First-principles data

With DFT-r2SCAN, we obtain for YScRh (P-62m) an interband ε2 (0.5 eV) of 38, an interband ε2 (0.75 eV) of 21, an interband ε2 (1 eV) of 20, an interband ε2 (1.25 eV) of 25, an interband ε2 (1.5 eV) of 21 and an interband ε2 (2 eV) of 13.
Calculations on rhombohedral BiSbY2 (R-3m) with r2SCAN+rVV10 yield an interband ε2 (3 eV) of 13 and an interband ε2 (5 eV) of 9.1.